PET-OMat-S (machine-learned potential) predicts that the (100) surface of Zr3FeCu (space group C2/m) (7.8 Å film) (remark: doubtful) has a surface energy of 1.4 J/m².
PBEsol predicts that the (0 0 1) orthorhombic Gd2ZrO5 surface (space group Cmcm) (film thickness 5.4 Å) has a calculated band gap of 2.4 eV.
PBEsol predicts that tetragonal Nb5CrMn4 (space group P4/mmm) has a transverse speed of sound in a polycrystal of 3.030 km/s and an elastic Debye temperature of 420.9 K.
v2-sregTM predicts that Ta2Nb2CN3 (space group Cm) has a density of states within about 0.4 eV of the Fermi level of 0.305 states/eV per atom.